First-principles data

## α-quartz silicon dioxide [#154], nearest-neighbor Hf_Si–V_O pair, net spin 0 μB at charge +2 and 1 μB at charge +1, in a metastable form at charge +1
DFT-r2SCAN results
remark: it has rearranged away from the named sites; one charge is never the lowest (negative U); an unsure charge correction; from an extrapolated curve; such values missed their lab check
Franck–Condon relaxation energy in charge state +1 after a vertical transition from charge state +2: 2.11 eV

## β-silicon nitride, Rh_Si defect, net spin 0 μB at charge -3 and 1 μB at charge -4
HISS results
remark: one charge is never the lowest (negative U); the spin is unsure; an unsure charge correction; such values missed their lab check
Franck–Condon relaxation energy in charge state -3 after a vertical transition from charge state -4: 1.11 eV
Huang–Rhys S of the final charge state -3 after a vertical transition at the geometry of charge state -4: 27
ħω_eff, charge state q = -3, along the -3/-4 configuration coordinate: 35 meV
Franck–Condon relaxation energy in charge state -4 after a vertical transition from charge state -3: 0.98 eV
Huang–Rhys S of the final charge state -4 after a vertical transition at the geometry of charge state -3: 27
ħω_eff, charge state q = -4, along the -3/-4 configuration coordinate: 30 meV

## monoclinic HfO2 [P21/c], Re on Hf's site, net spin 1 μB at charge +2 and 2 μB at charge +1
DD-r2SCAN results
remark: such values missed their lab check
Franck–Condon relaxation energy in charge state +2 after a vertical transition from charge state +1: 0.98 eV
Huang–Rhys S of the final charge state +2 after a vertical transition at the geometry of charge state +1: 22
ħω_eff, charge state q = +2, along the +2/+1 configuration coordinate: 38 meV
Franck–Condon relaxation energy in charge state +1 after a vertical transition from charge state +2: 1.05 eV
Huang–Rhys S of the final charge state +1 after a vertical transition at the geometry of charge state +2: 24
ħω_eff, charge state q = +1, along the +2/+1 configuration coordinate: 37 meV

## wurtzite gallium(III) nitride [#186], O_i defect, net spin 1 μB at charge -1 and 0 μB at charge -2, in a metastable form at charge -1
DD-r2SCAN results
remark: one charge is never the lowest (negative U); such values missed their lab check
Franck–Condon relaxation energy in charge state -1 after a vertical transition from charge state -2: 0.80 eV
Huang–Rhys S of the final charge state -1 after a vertical transition at the geometry of charge state -2: 24
ħω_eff, charge state q = -1, along the -1/-2 configuration coordinate: 30 meV
Franck–Condon relaxation energy in charge state -2 after a vertical transition from charge state -1: 1.14 eV
Huang–Rhys S of the final charge state -2 after a vertical transition at the geometry of charge state -1: 31
ħω_eff, charge state q = -2, along the -1/-2 configuration coordinate: 33 meV

## 4H-silicon carbide, Be_C defect, on the quasi-cubic site of C, net spin 0 μB at charge +2 and 1 μB at charge +1, in a metastable form at charge +1
DD-r2SCAN results
remark: it has rearranged away from the named sites; one charge is never the lowest (negative U); such values missed their lab check
Franck–Condon relaxation energy in charge state +2 after a vertical transition from charge state +1: 0.54 eV
Huang–Rhys S of the final charge state +2 after a vertical transition at the geometry of charge state +1: 12
ħω_eff, charge state q = +2, along the +2/+1 configuration coordinate: 39 meV
Franck–Condon relaxation energy in charge state +1 after a vertical transition from charge state +2: 0.51 eV
Huang–Rhys S of the final charge state +1 after a vertical transition at the geometry of charge state +2: 12
ħω_eff, charge state q = +1, along the +2/+1 configuration coordinate: 37 meV

## diamond cubic silicon [#227], Rh_i defect, net spin 2 μB at charge +1 and 1 μB at charge 0
DFT-HSE06 results
remark: such values missed their lab check
Franck–Condon relaxation energy in charge state +1 after a vertical transition from charge state 0: 0.07 eV
Huang–Rhys S of the final charge state +1 after a vertical transition at the geometry of charge state 0: 4.7
ħω_eff, charge state q = +1, along the +1/0 configuration coordinate: 15 meV
Franck–Condon relaxation energy in charge state 0 after a vertical transition from charge state +1: 0.03 eV
Huang–Rhys S of the final charge state 0 after a vertical transition at the geometry of charge state +1: 2.9
ħω_eff, charge state q = 0, along the +1/0 configuration coordinate: 11 meV